DFT results

Hg2 Se4 Sn1 (I-42m); DFT-r2SCAN; calculated band-gap energy 0.71 eV
Bi2 O7 Si2 (C2/m); BEEF-vdW; formation enthalpy -2.10 eV/atom
Co2 In1 P2 (I4/mmm); DFT-PBEsol; formation enthalpy -0.35 eV/atom
SrLa5Cd2 (P4/mmm); isotropic Eliashberg theory in PBEsol; isotropic Migdal–Eliashberg critical temperature 7.5 K